amorphous In-Zn oxide (In:Zn = 1:1), O atom (bonded to 2 In and 1 Zn; to 3 In and 1 Zn without the defect; 1.64 Å from the defect) at interstitial H (charge -1; as a hydroxyl; nearest metals In at 2.6 Å, Zn at 2.6 Å, In at 2.6 Å, In at 2.9 Å and Zn at 2.9 Å) by r²SCAN (remark: not checked against measurements; a learned potential made the glass; metals trap two of the electrons, and in HSE06 such forms are almost never as stable as charge +1; includes a lasting rearrangement of the glass; without the cell's charged background, about 0.2 eV higher per unit of positive charge; with the core hole its sign may differ) -> O 1s binding energy shift in the initial-state approximation, relative to the O mean in the pristine film -0.20 eV, initial-state ΔBE(O 1s) vs. the same atom without the defect -0.35 eV
hydroxylated wurtzite ZnO(10-10), with 3.0 terminal OH, 3.0 bridging OH and 3.0 H2O per nm², Cl atom (in Cl3Ti; bonded to Ti; one of 3 alike) of the adsorbed product of the step O-H* + TiCl4 → O-TiCl3* + HCl, coverage 0.75 per nm² by r²SCAN+rVV10 (remark: the product may have lower forms) -> r(Cl-Ti) 2.32 Å, Δz above the uppermost heavy atom of the adsorbate-free surface 1.4 Å